Relaxed structures from a DFT study of C on P's site next to O on P's site in InP (F-43m)

They can include metastable forms, forms that only their symmetry keeps from distorting, and reference structures, such as a clean host or a free molecule. Many lattices were held, and may come from another functional. Learned potentials proposed many of the starting structures, and made any amorphous part.

A supercell with the defect (1 C, 32 In, 1 O and 30 P atoms), relaxed in r2SCAN:
64
Lattice="0 0 11.8134 0 11.8135 0 -11.8135 0 0" pbc="T T T"
In -5.911 0.002 0.009
In -8.864 2.956 0.011
In -2.941 2.981 0.041
In -5.879 5.915 0.043
In -0.017 5.944 0.022
In -2.925 8.852 0.016
P -10.303 1.449 1.517
P -4.417 1.47 1.494
P -7.387 4.44 1.497
P -10.334 7.427 1.512
P -1.431 10.332 1.509
P -7.41 10.365 1.514
P -1.474 4.504 1.561
P -4.353 7.381 1.556
In -11.807 2.943 2.943
In -5.913 8.866 2.938
In -11.394 9.278 2.922
In -2.927 0.004 2.973
In -5.916 2.944 2.962
In -8.853 5.935 2.977
In -8.974 11.7 3.13
In -2.869 5.992 3.17
P -1.421 1.44 4.448
P -7.4 1.457 4.449
P -10.413 4.501 4.426
P -7.414 7.44 4.444
P -4.358 10.26 4.427
C -10.289 10.388 4.429
P -4.43 4.425 4.473
O -1.728 7.122 4.691
In -9.031 9.047 5.702
In -11.63 11.645 5.703
In -0.195 6.002 5.825
In -2.856 8.664 5.818
In -2.942 2.905 5.912
In -8.907 2.976 5.907
In -5.954 5.92 5.91
In -5.883 11.768 5.907
P -10.398 7.442 7.25
P -1.42 10.274 7.247
P -10.365 1.433 7.332
P -7.429 10.312 7.33
P -4.428 1.449 7.393
P -7.412 4.433 7.39
P -1.506 4.438 7.372
P -4.42 7.358 7.371
In -8.851 0.015 8.825
In -11.805 2.949 8.826
In -8.924 5.947 8.802
In -11.806 8.872 8.828
In -5.917 8.873 8.821
In -2.913 11.756 8.799
In -5.916 2.951 8.858
In -2.971 5.895 8.878
P -7.387 1.476 10.34
P -1.485 1.48 10.324
P -10.352 4.448 10.342
P -7.375 7.373 10.322
P -1.469 7.393 10.321
P -10.328 10.343 10.32
P -4.414 10.325 10.336
P -4.434 4.42 10.36
In -11.791 0.033 11.801
In -8.829 8.88 11.798

A supercell with the defect (1 C, 32 In, 1 O and 30 P atoms), relaxed in HSE06:
64
Lattice="0 0 11.8134 0 11.8135 0 -11.8135 0 0" pbc="T T T"
In -5.908 0.002 0.011
In -8.863 2.958 0.012
In -2.94 2.98 0.043
In -5.878 5.915 0.042
In -0.018 5.946 0.024
In -2.922 8.85 0.017
P -10.304 1.45 1.515
P -4.414 1.468 1.496
P -7.387 4.442 1.498
P -10.328 7.433 1.507
P -1.427 10.339 1.505
P -7.409 10.366 1.513
P -1.475 4.505 1.563
P -4.352 7.38 1.557
In -11.807 2.943 2.943
In -5.914 8.866 2.937
In -11.364 9.308 2.896
In -2.924 0.001 2.978
In -5.915 2.943 2.962
In -8.855 5.936 2.978
In -8.969 11.707 3.134
In -2.877 5.984 3.175
P -1.421 1.441 4.448
P -10.415 4.502 4.427
P -7.414 7.44 4.443
P -4.357 10.255 4.428
C -10.284 10.395 4.424
P -7.397 1.461 4.451
P -4.434 4.42 4.477
O -1.754 7.096 4.713
In -9.035 9.048 5.696
In -11.627 11.643 5.7
In -0.203 5.996 5.828
In -2.859 8.655 5.824
In -2.942 2.904 5.917
In -8.906 2.976 5.907
In -5.956 5.919 5.912
In -5.883 11.765 5.906
P -10.402 7.44 7.246
P -1.421 10.273 7.245
P -10.365 1.434 7.33
P -7.43 10.311 7.328
P -4.429 1.447 7.392
P -7.414 4.433 7.391
P -1.507 4.434 7.377
P -4.425 7.356 7.375
In -8.85 0.016 8.824
In -11.803 2.948 8.827
In -8.924 5.948 8.8
In -11.806 8.872 8.825
In -5.918 8.874 8.823
In -2.914 11.756 8.799
In -5.916 2.95 8.859
In -2.972 5.893 8.88
P -7.387 1.476 10.341
P -1.485 1.482 10.321
P -10.353 4.451 10.342
P -7.374 7.372 10.32
P -1.469 7.393 10.32
P -10.328 10.344 10.317
P -4.412 10.324 10.337
P -4.435 4.419 10.361
In -11.791 0.037 11.795
In -8.823 8.883 11.792

A supercell with the defect (1 C, 32 In, 1 O and 30 P atoms), relaxed in PBEsol:
64
Lattice="0 0 11.8134 0 11.8135 0 -11.8135 0 0" pbc="T T T"
In -5.91 0.003 0.01
In -8.865 2.958 0.011
In -2.939 2.98 0.042
In -5.878 5.915 0.042
In -0.019 5.947 0.024
In -2.925 8.852 0.015
P -10.298 1.448 1.521
P -4.415 1.469 1.495
P -7.388 4.441 1.497
P -10.329 7.432 1.507
P -1.431 10.338 1.504
P -7.41 10.368 1.515
P -1.473 4.502 1.563
P -4.352 7.379 1.556
In -11.807 2.941 2.946
In -5.913 8.866 2.935
In -11.38 9.295 2.906
In -2.924 0.005 2.977
In -5.918 2.942 2.96
In -8.854 5.937 2.976
In -8.971 11.7 3.133
In -2.875 5.983 3.175
P -10.412 4.501 4.425
P -7.415 7.443 4.443
P -4.358 10.258 4.427
C -10.286 10.393 4.425
P -1.418 1.438 4.454
P -7.4 1.457 4.451
P -4.436 4.417 4.478
O -1.732 7.114 4.695
In -9.035 9.048 5.696
In -11.624 11.64 5.702
In -0.197 6 5.827
In -2.857 8.657 5.82
In -2.941 2.904 5.916
In -8.907 2.976 5.907
In -5.957 5.92 5.912
In -5.881 11.765 5.907
P -10.398 7.444 7.248
P -1.419 10.274 7.245
P -10.367 1.432 7.329
P -7.433 10.313 7.326
P -4.428 1.448 7.394
P -7.415 4.433 7.392
P -1.506 4.435 7.376
P -4.426 7.357 7.375
In -8.85 0.018 8.824
In -11.804 2.947 8.827
In -8.926 5.947 8.803
In -11.806 8.873 8.827
In -5.921 8.876 8.822
In -2.913 11.755 8.798
In -5.917 2.951 8.858
In -2.972 5.894 8.879
P -7.388 1.477 10.341
P -1.484 1.479 10.323
P -10.355 4.449 10.343
P -7.375 7.373 10.321
P -1.469 7.393 10.32
P -10.327 10.345 10.317
P -4.416 10.325 10.336
P -4.434 4.418 10.36
In -11.786 0.035 11.801
In -8.825 8.885 11.795

A supercell with the defect (1 C, 32 In, 1 O and 30 P atoms), relaxed in RPBE:
64
Lattice="0 0 11.8134 0 11.8135 0 -11.8135 0 0" pbc="T T T"
In -11.795 0.025 0.002
In -5.916 0 0.01
In -8.87 2.954 0.014
In -2.941 2.98 0.04
In -5.879 5.915 0.04
In -0.02 5.939 0.02
In -2.93 8.854 0.013
P -10.3 1.442 1.525
P -4.421 1.472 1.493
P -7.387 4.439 1.495
P -10.345 7.418 1.518
P -1.439 10.32 1.518
P -7.417 10.366 1.515
P -1.473 4.495 1.558
P -4.356 7.38 1.551
In -11.808 2.937 2.949
In -5.917 8.867 2.935
In -2.931 0.009 2.971
In -5.915 2.95 2.966
In -8.85 5.934 2.975
In -11.442 9.226 2.965
In -8.988 11.683 3.136
In -2.856 6.001 3.151
P -7.405 1.454 4.444
P -10.407 4.498 4.426
P -7.414 7.44 4.448
P -4.364 10.266 4.425
C -10.303 10.371 4.437
P -1.421 1.436 4.456
P -4.418 4.434 4.468
O -1.657 7.19 4.627
In -9.029 9.044 5.708
In -11.631 11.641 5.711
In -0.173 6.011 5.818
In -2.848 8.684 5.809
In -2.939 2.909 5.912
In -8.906 2.974 5.905
In -5.95 5.92 5.907
In -5.886 11.771 5.906
P -10.368 1.432 7.331
P -10.388 7.443 7.257
P -7.431 10.312 7.331
P -1.421 10.281 7.255
P -4.427 1.451 7.393
P -7.41 4.433 7.388
P -1.499 4.447 7.365
P -4.412 7.364 7.361
In -8.853 0.016 8.829
In -11.805 2.95 8.824
In -8.92 5.947 8.804
In -11.807 8.872 8.832
In -5.915 8.875 8.818
In -2.913 11.759 8.803
In -5.918 2.95 8.857
In -2.971 5.896 8.874
P -7.389 1.477 10.342
P -1.483 1.479 10.327
P -10.352 4.447 10.341
P -7.374 7.374 10.323
P -1.471 7.392 10.321
P -10.33 10.343 10.325
P -4.417 10.327 10.335
P -4.434 4.42 10.356
In -8.838 8.874 11.805
